Simulation summary

NiSbSe (P213), (100) surface by r2SCAN meta-GGA → non-dissociative NH3 adsorption energy with the r2SCAN functional -0.57 eV